Simulation summary

the reaction MoCp2Cl2(g) + 6 H2(g) → Mo(s) + 5 C2H4(g) + 2 HCl(g) / r²SCAN+rVV10//rev-vdW-DF2 (remark: this method missed its lab check, putting depositions too far uphill) / electronic energy change of the reaction, ΔE: 0.92 eV / Gibbs reaction energy at 200 °C, all gases at 1 bar each: 0.53 eV / Gibbs reaction energy at 300 °C, all gases at 1 bar each: 0.32 eV / Gibbs reaction energy at 400 °C, all gases at 1 bar each: 0.13 eV
reaction of one gaseous WCl6 with 2 gaseous NH3 to give solid tungsten plus one gaseous N2 and 6 gaseous HCl / rev-vdW-DF2 (remark: this method missed its lab check, putting depositions too far uphill) / electronic energy change of the reaction, ΔE: 2.96 eV / Gibbs reaction energy at 200 °C, all gases at 1 bar each: -0.32 eV / Gibbs reaction energy at 300 °C, all gases at 1 bar each: -0.87 eV / Gibbs reaction energy at 400 °C, all gases at 1 bar each: -1.43 eV
reaction Mo(CO)6(gas) + 6 SiH2I2(gas) ⟶ MoSi2(solid) + 4 SiHI3(gas) + 6 CO(gas) + 4 H2(gas) / r²SCAN+rVV10//rev-vdW-DF2 (remark: this method missed its lab check, putting depositions too far uphill) / electronic energy change of the reaction, ΔE: 3.44 eV / Gibbs reaction energy at 200 °C, all gases at 1 bar each: -1.07 eV / Gibbs reaction energy at 300 °C, all gases at 1 bar each: -1.92 eV / Gibbs reaction energy at 400 °C, all gases at 1 bar each: -2.77 eV
reaction Ir(C2H4)2Cp(g) + 2 H2(g) → Ir(s) + 5/6 CpH(g) + 11/6 C2H4(g) + 7/6 CH4(g) / r²SCAN+rVV10//rev-vdW-DF2 (remark: this method missed its lab check, putting depositions too far uphill) / electronic energy change of the reaction, ΔE: -1.51 eV / Gibbs reaction energy at 200 °C, all gases at 1 bar each: -2.17 eV / Gibbs reaction energy at 300 °C, all gases at 1 bar each: -2.35 eV / Gibbs reaction energy at 400 °C, all gases at 1 bar each: -2.51 eV